Q: What does r2SCAN give for Sn substituting for Al (site 1 of 5) in Ga3Al5N7P [P3m1] (1 in 15)?
A: The lattice constant a is 3.237 Å, the cell length c is 21.18 Å, the mean dopant-site bond length (CN = 4) is 2.186 Å and the relative change in mean atomic volume is 2.329 %.

Q: What does AK13 give for Mo substituting for Ge in stannite Cu2CdGeSe4 [I-42m] (1 in 5)?
A: The net μ$_{spin}$ per cell is 1.999 μ_B and the maximum spin magnetic moment on a single atom is 1.956 μ_B.